Relaxed structures from a DFT study of these cases:
- tetrakis(dimethylamido)hafnium adsorbed on a full inhibitor layer of bis(dimethylamino)dimethylsilane (bound by SiMe2(NMe2)2 → SiC4H12N* + C2H6N*; 1.3 per nm²) on bare cubic TaN(100), distorted
- the reaction Hf(NMe2)4 → C8H23HfN4* + H* (by C-H scission, on the surface's metal atoms; Hf(NMe2)4 = tetrakis(dimethylamido)hafnium) at a full inhibitor layer of bis(dimethylamino)dimethylsilane (bound by SiMe2(NMe2)2 → SiC4H12N* + C2H6N*; 1.3 per nm²) on bare cubic TaN(100), distorted
- the reaction [C4H12NSi]* + Hf(NMe2)4 → NMe2* + [C4H12NSi]Hf(NMe2)3* (Hf(NMe2)4 = tetrakis(dimethylamido)hafnium) at a full inhibitor layer of bis(dimethylamino)dimethylsilane (bound by SiMe2(NMe2)2 → SiC4H12N* + C2H6N*; 1.3 per nm²) on bare cubic TaN(100), distorted
- tetrakis(dimethylamido)hafnium adsorbed on a full inhibitor layer of bis(dimethylamino)dimethylsilane (bound by SiMe2(NMe2)2 → SiC4H12N* + C2H6N*; 1.3 per nm²), less one molecule per cell, on bare cubic TaN(100), distorted
- the reaction Hf(NMe2)4 → C8H23HfN4* + H* (by C-H scission, on the surface's metal atoms; Hf(NMe2)4 = tetrakis(dimethylamido)hafnium) at a full inhibitor layer of bis(dimethylamino)dimethylsilane (bound by SiMe2(NMe2)2 → SiC4H12N* + C2H6N*; 1.3 per nm²), less one molecule per cell, on bare cubic TaN(100), distorted

They can include metastable forms and reference structures, such as a clean host or a free molecule. Learned potentials proposed many of the starting structures, and made any amorphous part.

A slab (C20H60HfN56Si2Ta48), relaxed in r2SCAN+rVV10 with the first 32 atoms held:
187
Lattice="12.4087 0 0 0 12.4087 0 0 0 27.5" pbc="T T F"
N 0 0 6
N 3.102 0 6
N 6.204 0 6
N 9.306 0 6
Ta 1.551 1.551 6
Ta 4.653 1.551 6
Ta 7.755 1.551 6
Ta 10.858 1.551 6
N 0 3.102 6
N 3.102 3.102 6
N 6.204 3.102 6
N 9.306 3.102 6
Ta 1.551 4.653 6
Ta 4.653 4.653 6
Ta 7.755 4.653 6
Ta 10.858 4.653 6
N 0 6.204 6
N 3.102 6.204 6
N 6.204 6.204 6
N 9.306 6.204 6
Ta 1.551 7.755 6
Ta 4.653 7.755 6
Ta 7.755 7.755 6
Ta 10.858 7.755 6
N 0 9.306 6
N 3.102 9.306 6
N 6.204 9.306 6
N 9.306 9.306 6
Ta 1.551 10.858 6
Ta 4.653 10.858 6
Ta 7.755 10.858 6
Ta 10.858 10.858 6
Ta 9.181 0.031 8.134
Ta 2.927 0.071 8.139
N 4.688 1.37 8.101
N 10.863 1.396 8.145
N 7.756 1.739 8.103
N 1.495 1.756 8.098
Ta 3.254 3.049 8.145
Ta 9.461 3.097 8.107
N 1.546 4.443 8.092
N 4.577 4.787 8.105
N 10.837 4.838 8.112
Ta 2.891 6.178 8.133
Ta 9.142 6.221 8.109
N 4.579 7.604 8.119
N 1.617 7.935 8.141
N 7.741 7.928 8.141
Ta 9.487 9.294 8.11
N 1.602 10.723 8.079
N 7.798 10.685 8.126
N 10.86 11.018 8.134
N 4.635 11.095 8.094
Ta 0.156 0.004 8.223
N 7.746 4.503 8.156
Ta 0.129 6.228 8.216
Ta 6.239 6.188 8.229
N 10.859 7.594 8.157
Ta 6.076 9.323 8.215
Ta 3.281 9.37 8.167
Ta 6.347 12.407 8.243
Ta 6.048 3.124 8.256
Ta 12.232 3.089 8.316
Ta 12.345 9.303 8.251
Ta 1.459 1.546 10.19
Ta 7.662 1.48 10.182
Ta 4.738 1.606 10.199
Ta 10.926 4.571 10.214
Ta 1.488 4.698 10.177
Ta 7.634 4.731 10.23
Ta 4.768 7.693 10.226
Ta 7.626 7.658 10.244
Ta 1.418 7.897 10.249
Ta 10.978 10.737 10.223
Ta 4.726 10.791 10.193
Ta 7.651 10.912 10.21
N 3.097 0.006 10.335
N 9.243 3.143 10.322
Ta 4.75 4.695 10.321
N 3.057 6.246 10.34
N 9.3 6.206 10.303
N 9.275 9.299 10.308
Ta 1.489 10.818 10.293
N 3.125 3.13 10.371
Ta 10.96 7.85 10.438
N 3.149 9.262 10.422
N 9.302 12.383 10.351
N 12.353 0.008 10.474
Ta 10.933 1.684 10.507
N 12.391 6.213 10.527
N 6.266 3.094 10.638
N 6.244 9.298 10.641
N 0.116 3.169 10.686
N 6.118 12.407 10.655
N 6.269 6.24 11.298
N 0.05 9.374 11.283
N 10.603 7.614 12.549
H 8.976 0.711 12.604
N 10.792 1.776 12.556
H 8.458 7.485 12.607
N 4.548 4.673 12.729
H 10.346 5.488 12.697
H 9.156 9.105 12.743
N 1.632 11.013 12.681
H 7.675 11.138 12.729
H 2.139 0.647 12.764
H 3.036 6.157 12.8
H 3.715 11.29 12.787
H 0.387 0.315 12.861
H 2.452 4.487 12.872
Si 5.926 5.84 12.942
H 3.196 9.597 12.891
H 3.951 2.669 12.956
H 0.13 2.842 13.046
H 5.705 2.926 13.016
H 11.984 6.096 13.009
C 9.33 8.069 13.022
Si 0.279 9.797 12.953
C 10.927 6.338 13.138
H 10.843 11.489 13.058
C 9.564 1.397 13.218
C 3.245 5.171 13.208
C 2.951 10.612 13.196
H 6.054 10.569 13.161
C 1.371 12.378 13.169
C 4.745 3.335 13.316
H 7.728 4.127 13.256
H 8.941 2.282 13.447
H 6.817 1.057 13.521
C 11.59 2.541 13.49
H 4.566 7.859 13.527
H 1.634 7.813 13.642
C 7.053 10.764 13.58
C 11.285 10.749 13.736
H 11.067 3.457 13.82
C 7.307 4.954 13.837
H 7.491 9.817 13.896
H 5.288 0.32 14.021
H 8.122 5.651 14.047
C 5.373 7.284 13.988
H 6.22 7.962 14.122
H 9.233 7.975 14.118
C 0.938 8.503 14.127
H 10.497 10.076 14.072
H 9.757 0.89 14.177
H 10.696 6.321 14.216
H 1.443 0.018 14.264
C 6.325 0.512 14.34
H 3.216 5.206 14.304
H 2.992 10.69 14.29
H 11.795 1.956 14.402
H 4.687 3.372 14.412
H 0.11 7.916 14.524
H 11.642 11.31 14.606
N 7.025 11.696 14.666
H 6.964 4.545 14.793
H 5.04 6.962 14.98
H 1.466 8.969 14.965
H 6.287 1.181 15.21
H 8.52 2.118 15.903
H 8.12 7.656 16.11
H 4.916 10.333 16.118
H 10.394 8.721 16.172
H 10.128 2.08 16.629
Hf 7.646 11.452 16.582
H 6.743 8.585 16.722
N 8.566 9.634 16.723
C 9.059 1.909 16.829
H 10.537 10.354 16.832
C 7.814 8.404 16.858
C 9.983 9.416 16.92
H 3.874 11.426 17.042
C 4.725 10.731 17.121
N 8.805 0.56 17.278
H 8.745 2.649 17.581
N 5.904 11.386 17.646
H 7.949 7.946 17.85
H 4.4 9.893 17.758
H 10.197 8.986 17.912
H 10.576 0.334 18.429
C 9.482 0.259 18.525
H 4.85 0.292 18.928
H 9.258 11.645 18.855
C 5.661 11.955 18.953
H 6.556 0.046 19.33
H 9.173 0.938 19.334
H 5.37 11.187 19.686

A slab (C20H60HfN56Si2Ta48), relaxed in r2SCAN+rVV10 with the first 32 atoms held:
187
Lattice="12.4087 0 0 0 12.4087 0 0 0 27.5" pbc="T T F"
N 0 0 6
N 3.102 0 6
N 6.204 0 6
N 9.306 0 6
Ta 1.551 1.551 6
Ta 4.653 1.551 6
Ta 7.755 1.551 6
Ta 10.858 1.551 6
N 0 3.102 6
N 3.102 3.102 6
N 6.204 3.102 6
N 9.306 3.102 6
Ta 1.551 4.653 6
Ta 4.653 4.653 6
Ta 7.755 4.653 6
Ta 10.858 4.653 6
N 0 6.204 6
N 3.102 6.204 6
N 6.204 6.204 6
N 9.306 6.204 6
Ta 1.551 7.755 6
Ta 4.653 7.755 6
Ta 7.755 7.755 6
Ta 10.858 7.755 6
N 0 9.306 6
N 3.102 9.306 6
N 6.204 9.306 6
N 9.306 9.306 6
Ta 1.551 10.858 6
Ta 4.653 10.858 6
Ta 7.755 10.858 6
Ta 10.858 10.858 6
Ta 9.189 0.041 8.131
Ta 2.904 0.057 8.143
N 4.648 1.38 8.097
N 10.871 1.392 8.146
N 7.744 1.732 8.112
N 1.516 1.761 8.097
Ta 9.45 3.083 8.109
N 1.544 4.444 8.089
N 4.592 4.807 8.094
N 10.838 4.825 8.113
Ta 2.899 6.171 8.143
Ta 9.156 6.234 8.106
N 4.588 7.597 8.121
N 1.626 7.928 8.138
N 7.736 7.931 8.147
Ta 9.472 9.287 8.112
N 1.607 10.702 8.078
N 7.795 10.7 8.141
N 10.862 11.009 8.134
N 4.61 11.087 8.095
Ta 0.16 0 8.219
Ta 3.272 3.076 8.155
Ta 6.039 3.121 8.234
N 7.751 4.509 8.153
Ta 0.133 6.226 8.224
Ta 6.251 6.194 8.236
N 10.867 7.596 8.159
Ta 6.069 9.325 8.201
Ta 3.302 9.356 8.162
Ta 6.309 12.406 8.23
Ta 12.239 3.081 8.319
Ta 12.35 9.296 8.253
Ta 7.652 1.442 10.197
Ta 1.456 1.547 10.191
Ta 4.772 1.514 10.201
Ta 10.926 4.56 10.213
Ta 1.482 4.706 10.182
Ta 7.631 4.738 10.225
Ta 7.623 7.65 10.249
Ta 4.764 7.668 10.226
Ta 1.408 7.882 10.25
Ta 10.98 10.734 10.224
Ta 4.76 10.869 10.201
Ta 7.643 10.934 10.224
N 3.095 0 10.346
N 3.133 3.11 10.341
N 9.241 3.131 10.317
Ta 4.747 4.7 10.31
N 9.3 6.201 10.306
N 9.276 9.304 10.306
Ta 1.486 10.812 10.294
N 3.048 6.252 10.366
Ta 10.954 7.85 10.441
N 3.157 9.278 10.375
N 9.31 12.377 10.352
N 12.355 0.003 10.483
Ta 10.936 1.676 10.505
N 12.38 6.207 10.538
N 6.257 3.084 10.573
N 6.238 9.301 10.598
N 0.121 3.165 10.687
N 6.158 12.402 10.812
N 6.258 6.235 11.293
N 0.042 9.376 11.282
H 8.949 0.733 12.592
N 10.781 1.769 12.553
H 8.437 7.544 12.592
N 10.586 7.628 12.551
N 4.571 4.613 12.712
H 10.294 5.508 12.712
H 9.166 9.148 12.747
N 1.642 10.994 12.68
H 2.144 0.63 12.767
H 3.007 6.041 12.821
H 3.221 9.588 12.847
H 3.722 11.289 12.805
H 0.395 0.292 12.882
H 4.048 2.585 12.907
H 2.484 4.349 12.857
Si 5.91 5.821 12.935
H 7.651 11.102 12.949
H 5.792 2.897 12.97
H 11.942 6.09 13.016
C 9.321 8.106 13.018
Si 0.291 9.777 12.956
H 0.144 2.788 13.059
C 10.89 6.349 13.147
C 9.53 1.434 13.196
C 3.252 5.054 13.205
C 2.964 10.59 13.186
H 5.995 10.55 13.223
H 10.872 11.485 13.162
C 1.384 12.357 13.178
C 4.819 3.272 13.276
H 7.755 4.161 13.251
H 8.912 2.332 13.378
C 11.585 2.528 13.489
H 4.484 7.8 13.491
H 1.66 7.779 13.571
C 6.974 10.66 13.714
H 11.089 3.468 13.79
C 7.316 4.98 13.829
C 11.324 10.718 13.802
H 6.978 0.919 13.885
H 7.357 9.665 13.943
H 8.113 5.699 14.027
C 5.29 7.241 13.974
H 6.112 7.94 14.145
H 9.212 8.005 14.111
C 0.972 8.457 14.087
H 10.539 10.04 14.137
H 5.35 0.33 14.232
H 9.69 0.959 14.176
H 10.663 6.344 14.227
H 3.225 5.065 14.302
H 3.002 10.627 14.282
H 1.469 12.4 14.273
H 11.753 1.954 14.416
H 4.761 3.29 14.372
H 0.153 7.858 14.485
C 6.377 0.381 14.632
H 11.718 11.239 14.681
H 6.991 4.568 14.79
H 4.93 6.9 14.95
H 1.516 8.902 14.925
N 6.908 11.468 14.901
H 6.356 0.984 15.546
H 8.216 7.202 15.968
H 10.402 8.435 16.118
H 9.762 12.253 16.203
H 4.274 11.296 16.325
H 6.785 7.951 16.692
H 9.498 1.477 16.815
C 7.87 7.849 16.789
N 8.515 9.148 16.762
Hf 7.387 10.857 16.784
C 9.947 9.025 16.93
H 10.427 10.006 16.931
C 9.557 0.42 17.116
H 3.711 9.797 17.088
C 4.267 10.733 17.261
H 8.074 7.312 17.729
N 5.619 10.479 17.702
N 8.337 12.372 17.75
H 10.433 0.309 17.773
H 10.205 8.524 17.876
H 3.699 11.313 18.004
H 7.878 1.792 18.709
C 8.016 0.723 18.934
H 5.155 8.784 18.892
C 5.664 9.758 18.958
H 6.701 9.563 19.257
H 7.091 0.354 19.383
H 8.812 0.654 19.691
H 5.189 10.324 19.773

A slab (C20H60HfN56Si2Ta48), relaxed in r2SCAN+rVV10 with the first 32 atoms held:
187
Lattice="12.4087 0 0 0 12.4087 0 0 0 27.5" pbc="T T F"
N 0 0 6
N 3.102 0 6
N 6.204 0 6
N 9.306 0 6
Ta 1.551 1.551 6
Ta 4.653 1.551 6
Ta 7.755 1.551 6
Ta 10.858 1.551 6
N 0 3.102 6
N 3.102 3.102 6
N 6.204 3.102 6
N 9.306 3.102 6
Ta 1.551 4.653 6
Ta 4.653 4.653 6
Ta 7.755 4.653 6
Ta 10.858 4.653 6
N 0 6.204 6
N 3.102 6.204 6
N 6.204 6.204 6
N 9.306 6.204 6
Ta 1.551 7.755 6
Ta 4.653 7.755 6
Ta 7.755 7.755 6
Ta 10.858 7.755 6
N 0 9.306 6
N 3.102 9.306 6
N 6.204 9.306 6
N 9.306 9.306 6
Ta 1.551 10.858 6
Ta 4.653 10.858 6
Ta 7.755 10.858 6
Ta 10.858 10.858 6
Ta 9.175 0.01 8.137
Ta 2.93 0.07 8.136
N 4.69 1.373 8.105
N 10.859 1.399 8.141
N 7.762 1.73 8.101
N 1.507 1.761 8.103
Ta 3.257 3.055 8.137
Ta 9.464 3.101 8.108
N 1.546 4.45 8.091
N 4.572 4.795 8.102
N 10.841 4.839 8.115
Ta 2.885 6.186 8.135
Ta 9.14 6.211 8.107
N 4.577 7.606 8.125
N 1.612 7.938 8.144
N 7.742 7.925 8.136
Ta 9.467 9.326 8.118
N 1.593 10.729 8.08
N 7.766 10.703 8.072
N 10.879 11.027 8.122
N 4.645 11.099 8.091
Ta 0.156 0.016 8.219
Ta 6.047 3.125 8.25
N 7.744 4.495 8.162
Ta 0.121 6.234 8.219
Ta 6.24 6.181 8.225
N 10.841 7.608 8.158
Ta 6.08 9.346 8.243
Ta 3.275 9.377 8.166
Ta 12.238 3.089 8.312
Ta 12.34 9.304 8.253
Ta 6.363 12.395 8.283
Ta 7.668 1.474 10.185
Ta 1.449 1.554 10.191
Ta 4.745 1.595 10.197
Ta 10.927 4.571 10.216
Ta 1.478 4.696 10.178
Ta 7.635 4.723 10.231
Ta 7.625 7.641 10.242
Ta 4.759 7.67 10.221
Ta 10.975 10.741 10.219
Ta 4.713 10.753 10.204
N 3.089 0.009 10.323
N 9.247 3.147 10.319
Ta 4.745 4.679 10.318
N 3.053 6.237 10.345
N 9.298 6.198 10.305
Ta 1.409 7.9 10.253
N 9.275 9.289 10.307
Ta 1.488 10.816 10.293
N 9.339 12.403 10.321
N 3.125 3.12 10.363
Ta 10.941 7.854 10.444
N 3.14 9.248 10.432
Ta 7.702 10.904 10.36
N 12.359 0.004 10.47
Ta 10.926 1.673 10.502
N 12.384 6.216 10.534
N 6.269 3.089 10.631
N 6.233 9.269 10.598
N 6.102 12.394 10.611
N 0.109 3.17 10.699
N 6.259 6.225 11.284
N 0.04 9.374 11.281
H 7.869 11.002 12.151
N 10.742 1.754 12.546
N 10.545 7.651 12.547
H 8.933 0.658 12.594
H 8.402 7.497 12.568
H 2.162 0.638 12.727
N 4.553 4.643 12.716
H 10.304 5.527 12.723
N 1.627 11.008 12.664
H 2.951 6.032 12.782
H 9.059 9.133 12.752
H 3.722 11.222 12.772
H 0.404 0.327 12.85
H 2.477 4.329 12.896
Si 5.886 5.863 12.932
H 3.149 9.553 12.925
Si 0.256 9.816 12.95
H 4.055 2.613 12.955
H 5.798 2.951 13.005
H 11.94 6.148 13.018
C 9.258 8.093 13.006
H 10.81 11.513 13.019
H 0.08 2.808 13.062
H 5.542 12.309 13.124
C 1.389 12.381 13.145
C 9.48 1.409 13.171
C 3.227 5.069 13.205
C 10.882 6.384 13.151
C 2.934 10.584 13.195
H 8.839 2.301 13.303
C 4.819 3.32 13.304
H 7.768 4.259 13.33
H 4.338 7.756 13.436
C 11.524 2.528 13.487
H 1.576 7.821 13.692
C 11.259 10.783 13.702
H 11.006 3.458 13.783
H 7.029 10.442 13.804
C 7.27 5.056 13.891
C 5.232 7.319 13.889
H 5.986 8.112 13.913
H 6.801 0.749 14.023
H 10.469 10.115 14.045
C 5.817 0.271 14.121
H 8.029 5.799 14.142
H 9.143 7.966 14.096
H 1.485 0.021 14.235
H 9.634 0.98 14.175
H 10.659 6.379 14.23
C 0.888 8.536 14.153
H 3.212 5.128 14.301
H 2.973 10.703 14.286
H 5.087 1.031 14.422
H 11.698 1.959 14.416
H 4.765 3.363 14.4
H 0.048 7.975 14.561
H 11.614 11.357 14.565
H 6.905 4.62 14.827
C 6.536 10.508 14.77
H 4.988 7.05 14.921
H 1.417 9.017 14.982
N 5.852 11.612 15.111
H 1.984 1.793 15.415
H 6.628 9.72 15.508
H 3.548 2.25 16.107
H 0.953 12.01 16.236
C 2.622 1.702 16.307
H 7.497 1.318 16.381
H 3.929 9.575 16.38
N 2.908 0.322 16.648
H 6.897 2.9 16.915
Hf 4.843 12.08 16.879
C 1.707 12.024 17.039
H 2.104 2.222 17.127
C 7.077 1.86 17.231
H 4.97 8.473 17.277
H 1.931 10.986 17.298
C 4.263 9.308 17.395
N 5.861 1.225 17.692
H 1.225 0.081 17.913
H 3.384 8.933 17.939
H 7.842 1.89 18.02
N 4.88 10.445 18.054
H 5.042 2.964 18.589
C 5.282 1.916 18.827
H 4.351 1.432 19.143
H 6.148 9.326 19.318
C 5.393 10.123 19.364
H 5.961 1.923 19.691
H 5.86 11.002 19.811
H 4.596 9.779 20.039

A slab (C20H60HfN56Si2Ta48), relaxed in r2SCAN+rVV10 with the first 32 atoms held:
187
Lattice="12.4087 0 0 0 12.4087 0 0 0 27.5" pbc="T T F"
N 0 0 6
N 3.102 0 6
N 6.204 0 6
N 9.306 0 6
Ta 1.551 1.551 6
Ta 4.653 1.551 6
Ta 7.755 1.551 6
Ta 10.858 1.551 6
N 0 3.102 6
N 3.102 3.102 6
N 6.204 3.102 6
N 9.306 3.102 6
Ta 1.551 4.653 6
Ta 4.653 4.653 6
Ta 7.755 4.653 6
Ta 10.858 4.653 6
N 0 6.204 6
N 3.102 6.204 6
N 6.204 6.204 6
N 9.306 6.204 6
Ta 1.551 7.755 6
Ta 4.653 7.755 6
Ta 7.755 7.755 6
Ta 10.858 7.755 6
N 0 9.306 6
N 3.102 9.306 6
N 6.204 9.306 6
N 9.306 9.306 6
Ta 1.551 10.858 6
Ta 4.653 10.858 6
Ta 7.755 10.858 6
Ta 10.858 10.858 6
Ta 9.181 0.016 8.137
Ta 2.923 0.065 8.135
N 4.675 1.379 8.109
N 10.862 1.406 8.146
N 7.762 1.735 8.105
N 1.523 1.764 8.104
Ta 3.266 3.074 8.139
Ta 9.463 3.104 8.109
N 1.541 4.457 8.09
N 4.585 4.806 8.104
N 10.849 4.837 8.112
Ta 2.89 6.189 8.134
Ta 9.139 6.208 8.1
N 4.583 7.612 8.125
N 1.619 7.941 8.139
N 7.75 7.929 8.14
Ta 9.469 9.332 8.119
N 1.591 10.725 8.078
N 7.766 10.712 8.068
N 10.884 11.03 8.126
N 4.65 11.103 8.091
Ta 0.158 0.021 8.218
N 7.74 4.495 8.161
Ta 0.122 6.239 8.214
Ta 6.246 6.186 8.228
N 10.836 7.609 8.152
Ta 6.081 9.349 8.245
Ta 12.346 9.306 8.249
Ta 3.281 9.381 8.165
Ta 6.045 3.125 8.251
Ta 12.243 3.088 8.322
Ta 6.362 12.403 8.284
Ta 7.671 1.477 10.19
Ta 1.449 1.559 10.194
Ta 4.753 1.591 10.205
Ta 10.93 4.57 10.218
Ta 1.487 4.689 10.178
Ta 7.63 4.732 10.233
Ta 4.77 7.671 10.222
Ta 1.414 7.9 10.248
Ta 10.986 10.738 10.225
Ta 4.713 10.776 10.199
N 3.092 0.016 10.32
N 9.342 -0.001 10.321
N 9.247 3.149 10.314
Ta 4.746 4.698 10.329
N 3.053 6.244 10.334
N 9.301 6.196 10.285
Ta 7.633 7.645 10.254
N 9.282 9.298 10.307
Ta 1.501 10.815 10.295
N 3.127 3.126 10.361
Ta 10.945 7.846 10.429
N 3.149 9.25 10.419
Ta 7.701 10.915 10.369
N 12.367 0.006 10.469
Ta 10.924 1.671 10.519
N 12.395 6.215 10.517
N 6.266 3.096 10.627
N 6.235 9.279 10.588
N 6.106 12.404 10.62
N 0.111 3.17 10.705
N 6.258 6.229 11.279
N 0.053 9.362 11.27
H 7.838 11.005 12.153
N 10.731 1.753 12.546
H 8.389 7.43 12.467
N 10.536 7.57 12.505
H 8.929 0.629 12.605
H 10.398 5.427 12.607
N 4.544 4.698 12.716
N 1.669 10.983 12.66
H 3.782 11.125 12.725
H 0.484 0.326 12.849
H 2.251 0.597 12.789
H 3.112 6.262 12.835
H 9.054 9.046 12.765
H 2.435 4.623 12.852
Si 5.959 5.825 12.944
H 3.143 9.479 12.936
Si 0.277 9.82 12.938
H 10.921 11.605 12.949
H 3.855 2.728 12.976
H 5.622 2.892 13.008
H 11.98 6.126 13.011
C 9.246 7.994 12.961
H 0.067 2.813 13.071
H 7.714 4.04 13.112
C 10.907 6.308 13.091
C 9.48 1.373 13.186
C 3.266 5.251 13.207
C 2.975 10.526 13.177
C 1.452 12.353 13.167
C 4.687 3.355 13.314
H 8.837 2.253 13.354
C 11.521 2.507 13.501
H 4.923 8.034 13.488
C 11.266 10.805 13.615
C 7.344 4.861 13.735
H 1.521 7.791 13.719
H 10.993 3.416 13.834
H 10.421 10.152 13.831
H 8.183 5.526 13.946
H 6.132 12.111 13.867
H 4.561 0.528 13.981
C 5.505 7.272 14.015
H 9.09 7.807 14.032
H 7.137 9.83 14.013
C 0.831 8.523 14.148
H 9.66 0.924 14.174
H 10.621 6.254 14.152
H 3.237 5.254 14.303
H 3.056 10.673 14.259
H 1.505 12.379 14.263
H 11.715 1.91 14.404
H 4.652 3.401 14.408
H 6.42 7.75 14.381
C 5.474 0.252 14.543
H 12.368 7.986 14.52
H 8.437 10.954 14.627
H 11.55 11.294 14.554
H 7.025 4.424 14.687
H 5.976 1.204 14.801
H 4.937 6.971 14.899
C 7.678 10.21 14.885
H 1.336 8.99 14.996
N 5.166 11.883 15.714
H 9.948 8.79 15.934
H 3.232 0.293 16.04
N 7.913 9.344 15.958
H 3.132 7.986 16.164
H 3.025 9.747 16.36
C 4.204 0.161 16.55
C 9.232 9.369 16.541
H 9.641 10.391 16.611
Hf 6.188 10.348 16.667
H 4.546 1.168 16.847
C 3.377 8.828 16.835
H 7.934 0.049 17.149
N 4.787 8.915 17.102
H 5.104 6.815 17.197
H 9.218 8.941 17.546
H 4.011 12.01 17.472
C 5.278 7.736 17.781
H 2.788 8.678 17.755
H 6.358 7.806 17.953
C 7.755 12.284 18.22
N 6.848 11.174 18.411
H 7.357 0.815 18.636
H 8.736 12.106 18.687
H 4.793 7.591 18.759
C 6.547 10.932 19.798
H 5.85 10.096 19.895
H 6.088 11.81 20.28
H 7.451 10.686 20.378

A slab (C12H36N52Si2Ta48), relaxed in r2SCAN+rVV10 with the first 32 atoms held:
150
Lattice="12.4087 0 0 0 12.4087 0 0 0 22.5" pbc="T T F"
N 0 0 6
N 3.102 0 6
N 6.204 0 6
N 9.306 0 6
Ta 1.551 1.551 6
Ta 4.653 1.551 6
Ta 7.755 1.551 6
Ta 10.858 1.551 6
N 0 3.102 6
N 3.102 3.102 6
N 6.204 3.102 6
N 9.306 3.102 6
Ta 1.551 4.653 6
Ta 4.653 4.653 6
Ta 7.755 4.653 6
Ta 10.858 4.653 6
N 0 6.204 6
N 3.102 6.204 6
N 6.204 6.204 6
N 9.306 6.204 6
Ta 1.551 7.755 6
Ta 4.653 7.755 6
Ta 7.755 7.755 6
Ta 10.858 7.755 6
N 0 9.306 6
N 3.102 9.306 6
N 6.204 9.306 6
N 9.306 9.306 6
Ta 1.551 10.858 6
Ta 4.653 10.858 6
Ta 7.755 10.858 6
Ta 10.858 10.858 6
Ta 9.19 0.047 8.13
Ta 2.896 0.059 8.144
N 4.628 1.394 8.099
N 10.873 1.394 8.148
N 7.735 1.728 8.117
N 1.516 1.769 8.097
Ta 9.443 3.077 8.109
N 1.534 4.448 8.089
N 7.751 4.508 8.15
N 4.595 4.815 8.093
N 10.834 4.821 8.112
Ta 2.897 6.17 8.144
Ta 9.155 6.235 8.106
N 4.589 7.596 8.122
N 1.624 7.928 8.137
N 7.738 7.935 8.142
Ta 9.47 9.294 8.113
N 1.606 10.698 8.074
N 7.795 10.709 8.145
N 10.863 11.012 8.133
N 4.591 11.082 8.094
Ta 0.16 0.003 8.22
Ta 3.269 3.092 8.161
Ta 6.034 3.123 8.228
Ta 0.13 6.228 8.224
Ta 6.253 6.195 8.233
N 10.862 7.6 8.162
Ta 6.069 9.331 8.196
Ta 3.305 9.351 8.164
Ta 6.29 12.403 8.223
Ta 12.235 3.083 8.321
Ta 12.345 9.298 8.253
Ta 7.64 1.433 10.207
Ta 1.456 1.549 10.193
Ta 4.791 1.475 10.212
Ta 10.926 4.563 10.213
Ta 1.479 4.708 10.181
Ta 7.63 4.739 10.221
Ta 4.767 7.669 10.222
Ta 7.625 7.653 10.244
Ta 1.401 7.886 10.247
Ta 10.978 10.738 10.224
Ta 4.776 10.906 10.212
Ta 7.629 10.947 10.239
N 3.134 3.111 10.333
N 9.238 3.132 10.314
Ta 4.749 4.709 10.309
N 9.3 6.204 10.305
N 9.274 9.305 10.303
Ta 1.488 10.818 10.29
N 9.309 12.381 10.35
N 3.095 0.003 10.35
N 3.044 6.258 10.367
Ta 10.946 7.858 10.449
N 3.157 9.285 10.363
N 12.353 0.007 10.48
Ta 10.928 1.677 10.509
N 12.374 6.212 10.538
N 6.251 3.085 10.556
N 6.236 9.306 10.59
N 0.119 3.165 10.684
N 6.184 12.398 10.914
N 6.269 6.231 11.279
N 0.042 9.386 11.281
H 8.983 0.645 12.639
N 10.771 1.765 12.556
H 8.409 7.559 12.573
N 10.556 7.65 12.556
H 2.089 0.667 12.738
N 4.586 4.629 12.713
H 10.248 5.533 12.726
N 1.654 11.014 12.671
H 2.998 6.029 12.815
H 9.118 9.167 12.785
H 3.275 9.658 12.831
H 3.726 11.374 12.811
H 0.353 0.274 12.878
H 4.091 2.593 12.895
H 2.507 4.329 12.884
Si 5.916 5.849 12.928
H 0.106 2.84 13.04
H 5.831 2.927 12.971
H 11.907 6.099 12.997
C 9.283 8.116 13.023
Si 0.331 9.77 12.953
C 10.86 6.368 13.149
C 9.534 1.393 13.215
C 3.265 5.053 13.214
C 2.988 10.648 13.178
H 10.843 11.38 13.247
C 1.355 12.371 13.162
C 4.851 3.288 13.273
H 7.805 4.247 13.299
H 8.876 2.267 13.369
H 4.431 7.797 13.424
C 11.557 2.558 13.479
H 1.777 7.797 13.451
H 11.036 3.487 13.77
C 7.31 5.04 13.869
C 5.292 7.316 13.897
C 11.372 10.649 13.867
H 6.088 8.065 13.951
C 1.067 8.417 14.007
H 8.07 5.783 14.117
H 9.165 7.975 14.11
H 9.726 0.963 14.211
H 10.655 6.366 14.232
H 10.647 9.926 14.238
H 1.455 0.016 14.254
H 3.248 5.084 14.311
H 3.018 10.675 14.275
H 11.745 2.002 14.411
H 4.784 3.301 14.367
H 0.273 7.767 14.373
H 11.775 11.197 14.724
H 6.955 4.599 14.805
H 5.007 7.046 14.918
H 1.599 8.832 14.867
